Computed values

With DD-r2SCAN, we obtain for interstitial gallium in ZnGaInO4 [#10] (cation-ordered structure, total magnetic moment 0 μB for q = +3 and 1 μB for q = +2, metastable configuration at q = +3) (remark: the same atoms are lower as another defect; one charge is never the lowest (negative U); from an extrapolated curve; such barriers missed their lab check, and real ones can be far lower) a classical thermal barrier for electron capture from the 1D configuration-coordinate model, starting charge state +3 of 0.01 eV, a Marcus barrier height for electron trapping at the defect with charge +3 of 0.01 eV and an activation barrier for capture of a hole at charge +2, Marcus model of 1.03 eV.
Calculations on interstitial carbon in monoclinic Ga2O3 (spin state with total moment 1 μB for defect charge -1 and 0 μB for defect charge -2) with r²SCAN (remark: such barriers missed their lab check, and real ones can be far lower) yield a classical thermal barrier for electron capture from the 1D configuration-coordinate model, starting charge state -1 of 0.25 eV and a Marcus barrier height for electron trapping at the defect with charge -1 of 0.24 eV.
Calculations on F on O's site next to interstitial H in monoclinic HfO2 [P21/c] (on the O site with 3 Hf neighbours at a mean 2.08 Å, net spin 1 μB at charge +1 and 0 μB at charge 0, in a metastable form at charge +1) with HISS (remark: one charge is never the lowest (negative U); one vibration describes it poorly; the host also self-traps holes; such barriers missed their lab check, and real ones can be far lower) yield a classical hole capture barrier at charge 0 from the configuration coordinate diagram of 0.23 eV and an activation barrier for capture of a hole at charge 0, Marcus model of 0.05 eV.
With HSE, we obtain for Ca on Zr's site in monoclinic ZrO2 [P21/c] (net spin 1 μB at charge -1 and 0 μB at charge -2) (remark: one charge is never the lowest (negative U); the carrier changes its orbital on the way; such barriers missed their lab check, and real ones can be far lower) a classical thermal barrier for electron capture from the 1D configuration-coordinate model, starting charge state -1 of 1.95 eV.
Calculations on Ni on In's site in bixbyite In2O3 [Ia-3] (on the In site with 6 O neighbours at a mean 2.18 Å, net spin 1 μB at charge 0 and 2 μB at charge -1) with HISS (remark: the host also self-traps holes; from an extrapolated curve; such barriers missed their lab check, and real ones can be far lower) yield a classical hole capture barrier at charge -1 from the configuration coordinate diagram of 0.09 eV.
Calculations on a germanium-on-gallium substitution next to interstitial hydrogen in alpha-GaN (μ_tot(q = +1) = 1 μB, μ_tot(q = 0) = 0 μB, q = +1 in a metastable atomic configuration) with HISS (remark: one charge is never the lowest (negative U); the pair isn't bound at some charges; such barriers missed their lab check, and real ones can be far lower) yield a classical thermal barrier for electron capture from the 1D configuration-coordinate model, starting charge state +1 of 0.21 eV, a Marcus barrier height for electron trapping at the defect with charge +1 of 0.23 eV, a classical hole capture barrier at charge 0 from the configuration coordinate diagram of 0.09 eV and an activation barrier for capture of a hole at charge 0, Marcus model of 0.03 eV.
Calculations on substitutional sulfur next to substitutional tin in diamond cubic Si (spin state with total moment 1 μB for defect charge +1 and 0 μB for defect charge 0) with DD-r2SCAN (remark: from an extrapolated curve; such barriers missed their lab check, and real ones can be far lower) yield a classical thermal barrier for electron capture from the 1D configuration-coordinate model, starting charge state +1 of 1.33 eV.
With DD-r2SCAN, we obtain for interstitial platinum in beta-Si3N4 [#176] (spin state with total moment 1 μB for defect charge -1 and 0 μB for defect charge -2) (remark: one charge is never the lowest (negative U); such barriers missed their lab check, and real ones can be far lower) a classical thermal barrier for electron capture from the 1D configuration-coordinate model, starting charge state -1 of 0.45 eV and a Marcus barrier height for electron trapping at the defect with charge -1 of 0.47 eV.
With r²SCAN, we obtain for an oxygen-on-carbon substitution in 4H-SiC [#186] (hexagonal C site, spin moment 0 μB in charge state +2 and 1 μB in charge state +1) (remark: such barriers missed their lab check, and real ones can be far lower) a classical hole capture barrier at charge +1 from the configuration coordinate diagram of 1.04 eV and an activation barrier for capture of a hole at charge +1, Marcus model of 0.66 eV.
With r²SCAN, we obtain for an osmium-on-aluminum substitution in α-Al2O3 [#167] (spin state with total moment 1 μB for defect charge -2 and 0 μB for defect charge -3) (remark: one charge is never the lowest (negative U); the carrier changes its orbital on the way; one vibration describes it poorly; such barriers missed their lab check, and real ones can be far lower) a classical thermal barrier for electron capture from the 1D configuration-coordinate model, starting charge state -2 of 0.83 eV.
With HISS, we obtain for a zinc-on-silicon substitution in Si2N2O [#36] (μ_tot(q = +1) = 3 μB, μ_tot(q = 0) = 2 μB, q = 0 in a metastable atomic configuration) (remark: the spin is unsure; such barriers missed their lab check, and real ones can be far lower) a classical hole capture barrier at charge 0 from the configuration coordinate diagram of 0.00 eV and an activation barrier for capture of a hole at charge 0, Marcus model of 0.00 eV.
With DD-r2SCAN, we obtain for an iridium-on-silicon substitution in alpha-quartz SiO2 [#154] (μ_tot(q = +1) = 2 μB, μ_tot(q = 0) = 3 μB, q = +1 in a metastable atomic configuration) (remark: from an extrapolated curve; such barriers missed their lab check, and real ones can be far lower) a classical hole capture barrier at charge 0 from the configuration coordinate diagram of 0.67 eV.